Calculated properties

Calculations on MgLa2 [I4/mmm, No. 139] with LDA yield an electronic density of states near the Fermi level (within about 0.2 eV) of 1.145 states/eV per atom and a Fermi-surface average of v_F of 3.650 10⁵ m/s.

With r2SCAN, we obtain for Cs4BeBi2 [R-3m, No. 166] a cell volume per atom of 53.2 Å^3/atom.

With r2SCAN, we obtain for BeMg2CdTe4 [P-42m, No. 111] a cell volume per atom of 31.0 Å^3/atom.

With HSE06, we obtain for ZrRuPdSi2 [I-4m2, No. 119] an electronic density of states near the Fermi level (within about 0.2 eV) of 0.324 states/eV per atom.

With r2SCAN, we obtain for anatase TiO2 [I41/amd] (+1% uniaxial strain along [110]) a lattice parameter a of 3.798 Å, a c-axis length of 9.551 Å, a theoretical density of 3.852 g/cm3, an avg. NN distance r_NN of 1.941 Å, a shortest O–X distance (X in the first shell) of 1.941 Å and a longest center-to-vertex distance in the O coordination polyhedron of 1.985 Å. In the lab, unstrained TiO2 (anatase, I41/amd) shows a = 3.776, c = 9.486 Å and a density of 3.79 g/cm³ (single crystal).

Calculations on MgCuAl [Cmcm, No. 63] with PBEsol yield a polycrystalline P-wave velocity of 6.035 km/s, a polycrystalline transverse sound velocity of 3.517 km/s and a Debye temperature (elastic) of 459.3 K.

With PBEsol, we obtain for HgZn3S2Se2 [Pmm2, No. 25] an incompressibility of 67 GPa.

With optB88-vdW, we obtain for Rh2PtCuAl4 [R-3m] an electronic density of states near the Fermi level (within about 0.2 eV) of 0.293 states/eV per atom.

Calculations on La2Rh3Pt [R-3m, No. 166] with r2SCAN yield an electronic density of states near the Fermi level (within about 0.2 eV) of 0.540 states/eV per atom, an intraband plasma frequency ω_p (isotropic average) of 3.474 eV, a basal-plane Drude plasma energy ħω_p of 3.435 eV, a free-carrier plasma energy in the c direction of 3.550 eV, a directionally averaged resistivity–mean free path product of 16.12 10⁻¹⁶ Ω m² and a basal-plane ρλ of 16.59 10⁻¹⁶ Ω m².

Calculations on Zr6CN5 [P4/mmm] with PBEsol yield a room-temperature resistivity of 13.9 μΩ·cm.

With PBEsol, we obtain for ScGaAl2N4 [P4mm, No. 99] (at 2 GPa) a minimum optical phonon frequency ω_min at the Γ point (imaginary modes negative) of 152.1 1/cm, an orientation-averaged phonon thermal conductivity at 300 K of 9.094 W/m-K, a lattice thermal conductivity κ_⊥ (normal to c) at 300 K of 10.21 W/m-K, a lattice contribution to the c-axis thermal conductivity at 300 K of 6.870 W/m-K and an average lattice thermal conductivity of the isotopically pure crystal at 300 K of 9.109 W/m-K.

Calculations on In3Al2As4Sb [R3m, No. 160] (at the lattice parameters of Ga3Al2As4Sb) with HSE06 yield a theoretical direct band gap of 0.694 eV.